| crystal | space group | method | result | observed |
|---|---|---|---|---|
| CuCr2Se3Cl | #76 | r2SCANh | magnetization M 0.86 μB per atom | CuCr2Se3Cl (spinel, Fd-3m): saturation moment per atom 0.629 μB |
| Bi2Sn2Ge5Te10 | #160 | r2SCAN+rVV10 | formation energy per atom -0.14 eV per atom | - |
| Ca2Zn2P2Te | #194 | DFT-HSE06 | theoretical bandgap energy 1.37 eV | - |
| Cs3FeF5 | #123 | r2SCAN+U | V/N 21.2 Å³/atom | - |
| NaBeP | #194 | DFT-PBE | theoretical smallest valence-to-conduction band separation at the same k-point 1.68 eV | - |
| NaRuO3 | #52 | DFT-r2SCAN | magnetization M 0.20 μB per atom | - |
| cubic Ca3AsN | - | DFT-r2SCAN | volumetric mass density 3.26 g/cm3; ΔE vs. competing phases 6 meV per atom; E_coh per atom 4.07 eV per atom | - |
| YbFe4Al8 | I4/mmm | DFT-r2SCAN | V/N 14.6 Å³/atom | - |
| AgAc2O4 | #139 | r2SCAN+rVV10 | V/N 16.0 Å³/atom | - |
| NaLi2Sb | #225 | DFT-HSE06 | theoretical smallest valence-to-conduction band separation at the same k-point 2.45 eV; theoretical electronic band gap Eg with SOC included 1.01 eV; volumetric mass density 3.37 g/cm3; ΔE vs. competing phases -10 meV per atom | - |
| Fe4Pt | #87 | DFT-r2SCAN | maximum local magnetic moment 2.96 μ_B; volume magnetization μ0M 2.20 T; Fermi-level spin polarization magnitude 55 %; energy change from FM to the most stable non-FM ordering 103 meV per magnetic atom | - |
| RbSbO2 | C2/c | DFT-PBEsol | V/N 20.8 Å³/atom | - |
| Mn5SbTe8 | #166 | DFT-HSE06 | theoretical smallest valence-to-conduction band separation at the same k-point 0.75 eV | - |
| 3R-tantalum carbosulfide | #166 | r2SCAN+D3 | volumetric mass density 9.27 g/cm3; ΔE vs. competing phases 44 meV per atom; total DOS at the Fermi energy 0.13 per eV per atom | - |
| Ca2Pd9Zn8 | #166 | DFT-r2SCAN | magnetization M 0.00 μB per atom | - |
| Hf2S | P63/mmc | r2SCAN+D4 | formation energy per atom -1.07 eV per atom | - |